Simulation summary

formula  symmetry  case  method  remark  result
Bi5SbTe9  Cm  sheet, 1 layer  PBE+D3(BJ)  -  average nearest-neighbor distance 3.069 Å; height difference Δz between the highest and lowest atoms 7.603 Å; a-axis length 4.328 Å; cell length b 22.52 Å
CCaN2  R-3m, No. 166  neutral copper in an interstitial position, 32-atom cell  DFT (r2SCAN)  -  maximum host-atom displacement 0.151 Å
CoGeIrSi  P21, No. 4  (100) face, 14.1 Å film  MACE-MPA-0 (machine-learned potential)  -  surface energy γ 1.24 J m-2
CrS2Ti  P-3m1, No. 164  (10-10) face, 5.9 Å film  DFT-PBE  -  average nearest-neighbor distance 2.398 Å; geometric slab thickness excluding atomic radii 5.009 Å; min. internuclear distance 2.380 Å
AuBr3Rb  C2/m, No. 12  -  DFT-PBE  -  min. internuclear distance 2.460 Å
C2Cr3N4Ti3  P3m1, No. 156  -  MACE-MPA-0 (machine-learned potential)  -  single-crystal elastic constant C44 140.3 GPa; VRH Poisson's ratio 0.268
MnRbSb  P4/nmm, No. 129  neutral hydrogen in an interstitial position, under -1.5% of biaxial strain in the (001) plane (on the ordered crystal's own axes), 24-atom cell, from the pure elements  r2SCAN+rVV10  doubtful: it includes the strain energy of another functional's geometry  formation energy E_f 0.75 eV
Al5InN6  P3m1, No. 156  carbon on the nitrogen site (site 4 of 6), 5.56% C  hybrid DFT (HSE06)  -  calculated largest gap near EF 1.227 eV; calculated E_gap (HOMO-LUMO) 0.000 eV; maximum local spin moment 0.299 μ_B
BiSbSeTe2  R3m, No. 160  freestanding sheet, 2 layers  PBE+D3(BJ)  doubtful  ionization energy 4.64 eV
Na2Te  Fm-3m  (111) surface, 8.2 Å film  PBE0@PBE  -  calculated bandgap energy 3.74 eV
Hf3N8Si3  R3, No. 146  neutral silicon vacancy, 28-atom cell  DFT-PBEsol  -  average displacement of first-nearest-neighbor atoms away from the defect site 0.378 Å; maximum host-atom displacement 0.619 Å
HfN2V  P-6m2, No. 187  -  DFT-PBE  -  ΔHf -1.18 eV atom⁻¹
HfO8Si2Zr  I-4m2, No. 119  iron on the silicon site (site 2 of 2), 1 in 6  PBEsol+U  doubtful  total spin magnetic moment of the cell 4 μ_B; maximum local spin moment 3.627 μ_B
β-GaS  -  freestanding sheet, 2 layers  PBE+D3(BJ)  -  energy of cleavage 0.29 J m-2
C  -  substitutional arsenic dopant in a sheet, 1 in 32  DFT-PBEsol  doubtful  total spin magnetic moment of the cell 1 μ_B
Ge8NbTi2V  C222, No. 21  -  DFT-PBEsol  -  ΔHf -0.43 eV atom⁻¹
InN4Ti3  Pm-3m, No. 221  oxygen on the nitrogen site (next to 6 Ti), 1 in 16  DFT (LDA)  doubtful: it includes the strain energy of another functional's geometry  substitutional energy -1.96 eV
Ag2Br3Li  Cmmm, No. 65  (100) face, 8.4 Å film  DFT-PBEsol  -  ionization energy 5.04 eV
Al2B12CN13  P1  middle pair  rVV10  -  a-axis length 8.525 Å; cell length b 8.588 Å; unit-cell parameter c 8.582 Å; closest separation of the C atom pair 3.415 Å
Bi3Se4  R-3m, No. 166  freestanding sheet, 1 layer  PBE+D3(BJ)  -  average nearest-neighbor distance 2.902 Å; height difference Δz between the highest and lowest atoms 10.04 Å; a-axis length 4.285 Å
AsAuBiCl  R3m, No. 160  -  PBE+D3(BJ)  -  mean atomic volume 25.0 Å³/atom
Ge2W  I4/mmm, No. 139  (100) face, 11.6 Å film  DFT-PBEsol  -  surface energy γ 2.19 J m-2
AlAs  -  (110)-oriented film, about 14 Å thick, with Sb for the outermost As  HSE06@PBE  -  calculated bandgap energy 0.87 eV
CuO6Pb2Te  I4/m, No. 87  phosphorus on the oxygen site (1-fold site), 1 in 30  DFT (r2SCAN)  -  a-axis length 5.504 Å; unit-cell parameter c 8.945 Å; average distance from the dopant site to its nearest neighbor 2.317 Å; change in average atomic volume 4.615 %